{"formula": "Al2O3 on Al0.25Ga0.75N(0001)", "case": "Al atom (bonded to 1 H at 1.73 Å and 4 N at 1.93 to 1.99 Å; bonded to the added H; 4.2 Å into the Al0.25Ga0.75N from the interface at the N face (000-1) of Al0.25Ga0.75N) at interstitial H (charge -1; 4.8 Å into the Al0.25Ga0.75N from the interface at the N face (000-1) of Al0.25Ga0.75N) in a stack", "xc": "HSE06 ΔSCF", "remark": "atoms' shifts narrowly missed their lab check; one small model of the interface; the glass has partly ordered; the frozen core made Al's shifts 12% off in test molecules", "core-level Al 2p binding-energy shift (relative to the mean line inside the Al0.25Ga0.75N without the defect) [eV]": -0.63}
{"formula": "Ru2Al3", "sg": "I4/mmm", "case": "vacancy-mediated Sb diffusion, at an Al lattice site with a paired Al vacancy, rich limits bounded by the pure elements or by spontaneously forming vacancies, no competing compounds included", "xc": "PBEsol on r2SCAN geometries", "remark": "the same calculation in r2SCAN missed its lab check; an upper bound; diffusion in real samples may be far faster", "activation energy of diffusion with equilibrium vacancies (Ru-rich) [eV]": 2.98, "activation energy of diffusion with equilibrium vacancies (Al-rich) [eV]": 4.10}
{"formula": "metathesis reaction BBr3 + SiCl4 → BBr2Cl + SiBrCl3 in the gas phase", "xc": "PBE0-D3(BJ)//ωB97X-D3(BJ)", "remark": "not checked against measurements", "activation enthalpy at 298 K (from separated reactants, singlet path) [kJ/mol]": 119.5}
{"formula": "β-Si3N4", "sg": "P63/m", "case": "Al on Si's site next to a vacancy of N, on the N site with 3 Si neighbours at a mean 1.73 Å, net spin 0 μB at charge 0 and 1 μB at charge -1", "xc": "r2SCAN meta-GGA", "remark": "such energies were too low in their lab check", "vertical emission energy if radiative (electron capture at charge 0) [eV]": 0.98, "vertical photoionization energy (electron release from charge -1) [eV]": 3.07, "vertical emission energy if radiative (hole capture at charge -1) [eV]": 1.92, "vertical photoionization energy (hole release from charge 0) [eV]": 4.01}
{"formula": "Mo2C", "sg": "Pbcn", "case": "N trapped at a vacancy of Mo", "xc": "r2SCAN+rVV10 on rescaled r2SCAN geometries", "remark": "not checked against measurements; the lowest interstitial has a host atom off its site, which may take a high barrier to reach; in the undisturbed crystal it would dissolve less, bind to vacancies more strongly and perhaps move faster", "log10 of the vacancies per host atom needed to trap half of the N (100 °C)": -13.8, "log10 of the vacancies per host atom needed to trap half of the N (400 °C)": -7.7, "log10 of the vacancies per host atom needed to trap half of the N (800 °C)": -4.8}
{"formula": "InN", "case": "Ir_In", "xc": "HSE06 hybrid DFT", "distance from the Ir atom to its nearest neighbour, N (charge +2) [Å]": 1.93, "displacement of the Ir atom from the lattice site (charge +2) [Å]": 0.05}
{"formula": "SiH2 adsorbed on Ru/Si-terminated CsCl-type RuSi(110) precovered with 14.4 F per nm²", "case": "0.97 nm² cell", "xc": "rev-vdW-DF2", "remark": "the surface itself rearranges; the layer rearranges into a lower form than its reference; an adsorbed state may be short-lived; the layer has a lower arrangement that the search missed; the search may have missed a lower arrangement of the layer; may include a further rebuilding of the surface; the layer is metastable", "net Bader charge on the adsorbate [e]": 0.59, "work function change on adsorption [eV]": -0.54, "highest harmonic wavenumber of the adsorbate [cm-1]": 2212}
{"formula": "[TaO(C2H3O2)(OH)4]²⁻ in aqueous solution", "case": "distorted octahedral, singlet, ligand bound by 1 carboxyl O; ligand, in any protonation state: acetate", "xc": "B3LYP-D4/C-PCM with no outer waters", "O-H bond length of the most positive H [Å]": 0.967, "zero-point energy [kJ/mol]": 272.2, "coordination number of Ta": 6}
{"formula": "AlN", "case": "Ge_Al-Li_Al complex, lowest-energy structure taken separately for each charge", "xc": "r2SCAN meta-GGA", "remark": "not checked against measurements", "relaxation volume (charge -1, Fermi level at the valence band top) [Å³]": 3.3, "relaxation volume (charge -1, Fermi level at the conduction band bottom) [Å³]": -3.4, "slope of the formation energy with tensile biaxial strain in the (001) plane (charge -1, Fermi level at the valence band top) [meV/%]": -180, "slope of the formation energy with tensile strain under uniaxial stress along [100] (charge -1, Fermi level at the valence band top, minimum over orientations) [meV/%]": -65, "slope of the formation energy with tensile strain under uniaxial stress along [100] (charge -1, Fermi level at the valence band top, maximum over orientations) [meV/%]": -64}
{"formula": "single interstitial Y atom in a-AlN", "case": "for q = +3, averaged over cells with only the lowest-energy site of each counted", "xc": "r2SCAN meta-GGA", "remark": "a learned potential made the glass", "Bader charge of Y [e]": 2.06, "net spin moment [μB]": 0.0}
{"formula": "GaAs", "case": "Mo_i, N↑ − N↓ equivalent to 2 μB at q = +2 and 1 μB at q = +1", "xc": "r2SCAN meta-GGA", "remark": "such barriers missed their lab check, and real ones can be far lower", "Marcus capture barrier (electron capture at charge +2) [eV]": 0.67, "Marcus capture barrier (hole capture at charge +1) [eV]": 0.00}
{"formula": "ceria (CeO2)", "sg": "Fm-3m", "case": "Pt_i", "xc": "HSE06 hybrid DFT", "remark": "a lower state may be missing; spin-orbit coupling matters here, and is left out; less sure for a partly filled d or f shell; r2SCAN misplaces the host's 4f levels; the host's gap may be too narrow; this method missed its lab check", "transition level above valence band (+4/+2) [eV]": 1.83, "transition level below conduction band (+4/+2) [eV]": 1.79}
{"formula": "alpha-quartz SiO2", "sg": "P3221", "case": "Ag_Si, N↑ − N↓ equivalent to 1 μB at q = 0 and 0 μB at q = -1", "xc": "DD-r2SCAN", "transition level above valence band (0/-1) [eV]": 4.01, "transition level below conduction band (0/-1) [eV]": 6.57}
{"formula": "gaseous Hf(NEtMe)3", "case": "name: tris(ethylmethylamido)hafnium", "xc": "binary-encounter-Bethe (BEB) theory on G0W0 levels//ωB97X-D3(BJ)", "remark": "not checked against measurements", "electron-impact ionization rate coefficient (Maxwellian electrons, kT = 2 eV) [m³/s]": 3.3e-15, "electron-impact ionization rate coefficient (Maxwellian electrons, kT = 3 eV) [m³/s]": 1.6e-14, "electron-impact ionization rate coefficient (Maxwellian electrons, kT = 5 eV) [m³/s]": 7.3e-14, "electron-impact ionization rate coefficient (Maxwellian electrons, kT = 10 eV) [m³/s]": 3.2e-13}
{"formula": "BAs (F-43m) with C on 3.12% of the As sites (1.1×10²¹ cm⁻³)", "case": "periodic array of neutral dopants, at the undoped r2SCAN lattice, no spin-orbit coupling", "xc": "LAK on r2SCAN geometries", "remark": "not checked against measurements", "band velocity relative to the undoped band's (corrected for the array's band folding, at the Fermi surface)": 0.98, "spectral weight kept by the unfolded band (at the Fermi surface) [%]": 97, "share of the band on C (at the Fermi surface) [%]": 1.7, "share of the band on the replaced atom before doping (at the Fermi surface) [%]": 1.7}
{"formula": "Ga3AlP4", "sg": "P-43m", "case": "Ti_i, alloy with an ordered atomic arrangement", "xc": "r2SCAN meta-GGA", "remark": "a lower state may be missing; the spin is unsure", "local moment on the Ti atom (charge +3, in its PAW sphere) [μB]": 0.63, "local moment on the Ti atom (charge +2, in its PAW sphere) [μB]": 1.35, "local moment on the Ti atom (charge +1, in its PAW sphere) [μB]": 1.73, "local moment on the Ti atom (charge 0, in its PAW sphere) [μB]": 1.38, "local moment on the Ti atom (charge -1, in its PAW sphere) [μB]": 1.00}
{"formula": "the gas-phase protolysis RhF6 + (CH3)3CNH2 → Rh((CH3)3CNH)F5 + HF", "xc": "ωB97X-D3(BJ)", "remark": "a species has a lower, rearranged form; a species is a high-lying quartet, not what would really form", "reaction entropy at 298 K and 1 bar [J/(mol K)]": -1.3, "zero-point contribution to the reaction enthalpy [kJ/mol]": -12.1}
{"formula": "amorphous ternary oxide containing indium and zinc in a mole ratio of 1 to 2", "case": "O atom (bonded to 2 In and 2 Zn; 3.93 Å from the defect) at an O vacancy holding one H (charge +1; as H on metal; the missing O was bonded to 1 In and 3 Zn; nearest metals Zn at 1.9 Å, Zn at 2.0 Å, In at 2.3 Å, Zn at 2.6 Å and Zn at 3.4 Å)", "xc": "r2SCAN meta-GGA", "remark": "such values missed their lab check; a learned potential made the glass", "quadrupole coupling C_Q of ¹⁷O [MHz]": 2.52, "field-gradient asymmetry η": 0.66}
{"formula": "Ru(dmpd)2 adsorbed on Ru(0001) precovered with 7.5 NH per nm²", "case": "1.59 nm² cell, dmpd: 2,4-dimethylpentadienyl", "xc": "optB88-vdW//rev-vdW-DF2", "remark": "the same calculation in rev-vdW-DF2 missed its lab check on clean surfaces; the layer has a lower arrangement that the search missed; it binds differently on the clean surface", "change in adsorption energy from the clean surface (positive if weaker) [eV]": 0.95}
{"formula": "zinc-blende GaP", "sg": "F-43m", "case": "Nb on Ga's site, in its lowest form at each charge", "xc": "HSE06 hybrid DFT", "remark": "not checked against measurements", "transition level above valence band (+1/0) [eV]": 0.52, "pressure coefficient of the transition level's height above the valence band (+1/0) [meV/GPa]": -5, "pressure coefficient of the transition level's depth below the conduction band (+1/0) [meV/GPa]": -15}
{"formula": "amorphous ternary oxide containing indium and zinc in a mole ratio of 5 to 1", "case": "In atom (bonded to 7 O; 3.93 Å from the defect) at interstitial H (charge -1; as H on metal; nearest metals In at 1.9 Å, In at 1.9 Å, In at 3.1 Å, In at 3.3 Å and Zn at 3.4 Å)", "xc": "r2SCAN meta-GGA", "remark": "such values missed their lab check, which had only other elements; a learned potential made the glass; usually not the lowest form at this charge", "quadrupole coupling C_Q of ¹¹⁵In [MHz]": -283, "field-gradient asymmetry η": 0.21}
{"formula": "RuAl", "sg": "Pm-3m", "case": "added Al atom, on a Ru site, having kicked out the Ru atom", "xc": "PBEsol + defect scattering theory", "remark": "not checked against measurements; may not be converged with the cell's size; less reliable, as a host atom has left its site; may depend on the cell's size", "residual resistivity in the dilute limit [μΩ cm per at.%]": 21.3}
{"formula": "reaction Hf(N(CH3)2)2(NH2)(Cp)* → Hf(N(CH3)2)2Cp(NH)* + H* on Hf/N-terminated HfN(100)", "xc": "r2SCAN+rVV10//rev-vdW-DF2", "remark": "this method puts whole depositions too far uphill", "reaction energy (each species adsorbed separately) [eV]": -0.80}
{"formula": "Sb on Si's site near the interface of SiO2 on Si3N4", "case": "1.3 Å into the amorphous SiO2 from interface 2, at a site bonded to 1 N + 3 O", "xc": "HSE06 hybrid DFT", "remark": "one site in one model", "net spin moment (charge state -1) [μB]": 0.00, "length of the Sb atom's shortest bond, to O (charge state -1) [Å]": 1.983, "intrinsic atomic orbital (IAO) charge of the Sb atom (charge state -1) [e]": 1.45}